According to HSE03, HfZrTiSiO8 (space group I-4m2) (remark: doubtful: it includes the strain energy of another functional's geometry) has a mixing enthalpy with respect to I-4m2 Zr2TiSiO8 and I-4m2 Hf2TiSiO8 of -1.873 meV/atom.